DFT results

r²SCAN gives Sc2CoAl4Si2 in I4/mmm a calculated electronic band gap of 0.00 eV. HSE06 predicts that LuOF in Pca21 has a calculated electronic band gap of 6.33 eV. r²SCAN+rVV10 gives Zr3O5(SO4) in P-3 a calculated electronic band gap of 4.63 eV. HSE06 predicts that NaMg4As3 in R-3m has a calculated electronic band gap of 1.63 eV.